Computed values

BaLaPtSr$_2$ (P4/mmm, No. 123) by r2SCAN meta-GGA → ε$_2$^inter(0.5 eV) 41, ε$_2$^inter(0.75 eV) 28, ε$_2$^inter(1 eV) 23, ε$_2$^inter(1.25 eV) 19, ε$_2$^inter(1.5 eV) 15, ε$_2$^inter(2 eV) 11